{"compound": "InGaZnO₄ (amorphous)", "system": "O atom (bonded to 2 Ga and 1 Zn; 2.97 Å from the defect) at an O vacancy holding two H (charge +2; as one H on metal and a hydroxyl; the missing O was bonded to 2 In, 1 Ga and 1 Zn; nearest metals In at 2.0 Å, Zn at 2.1 Å, Ga at 2.3 Å, In at 2.8 Å and Zn at 3.2 Å)", "method": "DFT (r2SCAN)", "remark": "such values missed their lab check; a learned potential made the glass", "¹⁷O quadrupole coupling constant (C_Q) [MHz]": 4.04, "quadrupole asymmetry parameter η": 0.43}